1. ZB GaAs, K incorporated on the Ga sublattice (K$_{\mathrm{Ga}}$), net charge -2, off-centre K in the optimised geometry: HSE06 (remark: from a small supercell, whose images affect the defect strongly) distance from K to As (the nearest As among the neighbors of K and of its starting site) 2.87 Å, distance from K to As (the 2nd to 4th nearest As among the neighbors of K and of its starting site) 2.91 Å